Simulation summary

Formula & Space group & System & Theory & Result \\
\hline
Sr-Mg-In compound Sr$_2$MgIn$_2$ & P4/mbm & (1 0 0)-oriented surface, t$_{film}$ = 15.8 Å & r²SCAN & near-Fermi-level density of states (DOS, window half-width ≈ 0.2 eV) 0.735 states/eV per atom \\
Co-Cu compound Co$_3$Cu & R$\bar{3}$m & - & r2SCAN+rVV10 & near-Fermi-level density of states (DOS, window half-width ≈ 0.2 eV) 0.686 states/eV per atom; avg. Fermi velocity v$_F$ 4.201 10⁵ m/s; spin polarisation of the electronic states near the Fermi level -61.68 %; highest spin moment of any atom 1.908 μ_B \\
Cu3In & P63/mmc & - & MS-PBEl & near-Fermi-level density of states (DOS, window half-width ≈ 0.2 eV) 0.318 states/eV per atom \\
Ir-Pt compound Ir$_2$Pt & I4/mmm & (1 0 0)-oriented surface, t$_{film}$ = 8.2 Å & optB88-vdW & near-Fermi-level density of states (DOS, window half-width ≈ 0.2 eV) 1.330 states/eV per atom \\
Pt-Cu compound Pt$_4$Cu & R$\bar{3}$m & (10$\bar{1}$1)-oriented surface, t$_{film}$ = 7.1 Å & r²SCAN & near-Fermi-level density of states (DOS, window half-width ≈ 0.2 eV) 1.409 states/eV per atom \\
Ni7Al & I4/mmm & (100) surface, 7.0 Å film & r²SCAN & near-Fermi-level density of states (DOS, window half-width ≈ 0.2 eV) 1.024 states/eV per atom; spin polarisation of the electronic states near the Fermi level -64.45 %; highest spin moment of any atom 0.804 μ_B \\
Y-Pd-Cu compound Y$_6$PdCu$_5$ & Cmmm & (0 1 0)-oriented surface, t$_{film}$ = 7.3 Å & HSE06 & near-Fermi-level density of states (DOS, window half-width ≈ 0.2 eV) 0.683 states/eV per atom \\
V2CrB6 & P6/mmm & - & HSE06 & near-Fermi-level density of states (DOS, window half-width ≈ 0.2 eV) 0.253 states/eV per atom; spin polarisation of the electronic states near the Fermi level -10.05 %; highest spin moment of any atom 2.349 μ_B \\